Computed values

Compound	Case	Theory	Remark	Dissociation energy at 0 K [eV]
gas-phase dissociation SnF4(thf) → SnF3(thf) + F	thf: tetrahydrofuran	r²SCAN-D4//ωB97X-D3(BJ)	not checked against measurements	4.77